Computed values

| Compound | Symmetry | Case | Functional | Remark | Result |
|---|---|---|---|---|---|
| a-InGaZnO$_4$ surface at a coverage of 6.9 OH/nm² | - | band of the Ga-O stretch of OH bonded to Ga (mixed with the motion of the slab's own bonds; the higher in wavenumber of 2 such; one mode per cell) at the reacting site after the step O-H* + AlMe3 → O-AlMe2* + CH4, cell area 1.2 nm² | r2SCAN+rVV10 | such values missed their lab check in r2SCAN+rVV10; one small patch, and a learned potential made the glass; the product may have lower forms | harmonic normal-mode frequency 670 cm-1; harmonic wavenumber ν̃ of the deuterated analogue (D instead of H) 678 cm-1 |
| β-Si$_3$N$_4$(0001) functionalized with NH$_2$ at 6.0/nm² and NH at 6.0/nm² | - | loss peak (mostly the antisymmetric N-H stretch of weakly hydrogen-bonded NH2 bonded to Hf and Si) in the infrared difference spectrum (after less before, reacting groups only, field normal to the surface, 20 cm-1 line width) of the step N-HfCl3* + N2H4 → N-HfCl2(NHNH2)* + HCl (earlier: HfCl4 binds at N-H and loses Cl as HCl), cell area 1.5 nm² | r2SCAN+rVV10 | such values missed their lab check in r2SCAN+rVV10; the product may have lower forms | harmonic normal-mode frequency 3554 cm-1 |
| α-cristobalite SiO2(101) with 4.9 single silanols per nm² | - | band of the antisymmetric C-H stretch of CH3 bonded to N (the higher in wavenumber of 2 such; one mode per cell) at the reacting site after the step O-HfCl3* + MeNH2 → O-HfCl2(NHMe)* + HCl (earlier: HfCl4 binds at O-H and loses Cl as HCl), 1.6 nm² cell | DFT-PBEsol | such values missed their lab check in r2SCAN+rVV10; another conformer than in r2SCAN+rVV10; the product may have lower forms | harmonic normal-mode frequency 3043 cm-1 |
| (2×1)-reconstructed Si(100) surface with each dimer capped by one NH$_2$ and one H and all NH$_2$ on the same side of the row | - | band of the bend of SiH bonded to three Si (2 modes per cell) at the reacting site before the step N-H* + Hf(NEtMe)4 → N-Hf(NEtMe)3* + HNEtMe, cell area 1.2 nm² | DFT-PBEsol | - | intensity-weighted mean harmonic frequency 582 cm-1 |
| orthorhombic hafnium(IV) oxide (HfO$_2$) | Pca2$_1$ | interstitial hydrogen atom neighboring substitutional nitrogen on the oxygen site (H$_{i}$–N$_{O}$), charge +2, at a 3-fold site of O, C1 symmetry, local vibrational mode: the highest of 4, mainly a stretch of N-H | PBEsol at r2SCAN's lattice | - | mode frequency (harmonic) 3272 cm-1 |
| diamond-cubic germanium | - | tin at a substitutional site neighboring nitrogen at a substitutional site (SnGe–NGe), at the measured lattice, charge 0, C3v symmetry, local vibrational mode: the highest of 2 | RPBE | - | harmonic mode frequency ω (64-site supercell, Brillouin zone sampled at one point) 417 cm-1 |
| bare Ru(0001) | - | band of the torsion of CH3 bonded to C (the lower in wavenumber of 2 such; one mode per cell) at the reacting site after the step SiH3(NiPr2) → SiH3* + NiPr2*, 1.0 nm² cell | DFT-PBEsol | such values missed their lab check in r2SCAN+rVV10; the product may have lower forms | harmonic normal-mode frequency 293 cm-1 |
| hydroxylated α-Al2O3(0001), with 15.3 bridging OH per nm² | - | band of the Mo-O stretch of OH bonded to Mo (one mode per cell) at the reacting site after the step O-MoCl4* + H2O → O-MoCl3(OH)* + HCl (earlier: MoCl5 binds at O-H and loses Cl as HCl), 1.4 nm² cell | r2SCAN+rVV10 | such values missed their lab check in r2SCAN+rVV10; the product may have lower forms; less sure, as it couples to atoms that were held | harmonic normal-mode frequency 636 cm-1; harmonic wavenumber ν̃ of the deuterated analogue (D instead of H) 615 cm-1 |